With DFT-PBE, we obtain for Li2NiIn (F-43m) (on the lattice of Li2PdIn) an electronic DOS in a window of about ±0.2 eV centered on the Fermi energy of 0.516 states/eV per atom, a mean carrier speed at the Fermi energy of 6.244 10⁵ m/s and a maximum site-projected spin moment of 0.000 Bohr magnetons. With PET-MAD-S 1.6 (machine-learned potential), we obtain for GeSc₂S₂Te₂ (Cm, #8) (P = 4 GPa) an average volume per atom of 23.7 Å³ per atom. With DFT-PBE, we obtain for Mn₃Ni₂Si (Fd3̄m, #227) an average volume per atom of 12.7 Å³ per atom. Calculations on SrCaSn₂O₆ (Pmma, #51) (ordered Pmma structure with 33% unlike-atom pairs) with DFT-r2SCAN yield an energy relative to the ordered Imm2 structure of 2.875 meV per atom.